orthorhombic Cu₂CaO₃ [No. 59]; DFT-r2SCAN; magnetic moment per atom: 0.0 μB per atom
monoclinic ThBa₂Sb₄ [No. 12]; DFT-r2SCAN; theoretical electronic band gap: 0.0 eV
tetragonal Pt₂NiCo₄Fe [No. 123]; DFT-r2SCAN; formation enthalpy: -0.1 eV/atom
orthorhombic NiCo₂ [No. 62]; DFT-r2SCAN; largest atomic magnetic moment: 2.01 μ_B; magnetic polarization J: 1.59 T; abs(P(EF)): 68 %; magnetic energy difference ΔE = E_other − EFM (lowest-energy other order): 135 meV per magnetic atom
hexagonal MnNi₂Se₃ [No. 193]; r2SCAN+rVV10; largest atomic magnetic moment: 4.15 μ_B; magnetic polarization J: 0.00 T; magnetic energy difference ΔE = E_other − EFM (lowest-energy other order): -87 meV per magnetic atom
MnCo [R-3m]; DFT-r2SCAN (remark: the magnetic order is undecided); magnetic moment per atom: 0.0 μB per atom
hexagonal CuBr [No. 180]; r2SCAN+D4; magnetic moment per atom: 0.0 μB per atom
orthorhombic FeMgCsS₃ [No. 40]; r2SCAN+rVV10; largest atomic magnetic moment: 3.31 μ_B; magnetic polarization J: 0.00 T; magnetic energy difference ΔE = E_other − EFM (lowest-energy other order): -534 meV per magnetic atom